First-principles data

adsorbate-free TiN(100) paired with non-crystalline SiO$_2$ bearing 4.1 OH per square nanometre, initial uptake of bis(ethylbenzene)molybdenum with no inhibitor, precursor pressure at the surface 10 Pa | transition-state theory on rev-vdW-DF2//r²SCAN+rVV10 (no better than guessing on published processes) (remark: this method missed its lab check on sticking probabilities; first steps on ideal surfaces, not a film's selectivity; one patch of a glass that a learned potential made; the limits are for a further step that takes 1 s or no time; the slab has a lower form; this approach missed its lab check on selectivity; uptake on SiO2 is rough; uptake on TiN(100) may be too high) | lower limit of log10 of the uptake rate on TiN(100) over that on SiO$_2$ at 150 °C: -0.6 | lower limit of log10 of the uptake rate on TiN(100) over that on SiO$_2$ at 250 °C: -0.5 | lower limit of log10 of the uptake rate on TiN(100) over that on SiO$_2$ at 350 °C: -0.4 | upper end of the estimated range of log10 of the TiN(100)-to-SiO$_2$ uptake rate ratio at 150 °C: 1.8 | upper end of the estimated range of log10 of the TiN(100)-to-SiO$_2$ uptake rate ratio at 250 °C: 4.1 | upper end of the estimated range of log10 of the TiN(100)-to-SiO$_2$ uptake rate ratio at 350 °C: 5.7